PBEsol run on rock-salt magnesium monoxide, Mg-site Sb, 1-in-16 replacement finished: lattice parameter along the a axis = 4.301 Å, ⟨dNN⟩ (dopant site, 6-fold coordination) = 2.315 Å, relative change in volume per atom = 6.651 %
PBE0@PBE run on KPt2S3 (R-3m), neutral Pt-on-S antisite, supercell of 24 atoms finished: computed maximum gap around the Fermi energy = 2.817 eV, computed HOMO-LUMO gap = 2.817 eV
PBEsol run on Ti2NbAl5 (Pmm2), neutral Nb-on-Al antisite (site 2 of 5), 32 atoms per supercell, pure elements as reference finished: formation energy E_f = 0.92 eV
PBE run on ZrTiSi2Ge2 (P2) (remark: doubtful: it includes the strain energy of another functional's geometry) finished: ΔHf = -0.49 eV/atom